| Crystal | Case | Theory | Remark | lg of the lowest-barrier F migration-hop rate in s⁻¹, charge -1, at 100 °C | lg of the lowest-barrier F migration-hop rate in s⁻¹, charge -1, at 250 °C | lg of the lowest-barrier F migration-hop rate in s⁻¹, charge -1, at 400 °C |
|---|---|---|---|---|---|---|
| F_i in low-density a-InGaZnO4 (ρ = 4.75 g/cm³) | mean across sites | HISS + transition-state theory with r²SCAN prefactors | a learned potential made the glass; not checked against measurements; a lower hop is often missed; one hop doesn't show how mobile it is; leaves out hops that are too fast for the theory, which lowers the mean | -0.2 | 3.5 | 5.6 |